Computed values

DFT-r2SCAN gives hexagonal CsGdPt6B2 (P6/mmm) a net magnetic moment of 0.00 μB/atom. DFT-r2SCAN gives cubic BeO (F-43m) a net magnetic moment of 0.00 μB/atom. r2SCAN+U gives Mg4Ni2TiO8 (I4/mmm) a net magnetic moment of 0.00 μB/atom. DFT-r2SCAN predicts that cubic Cu3MnRu4O12 (Im-3) has a net magnetic moment of 0.50 μB/atom.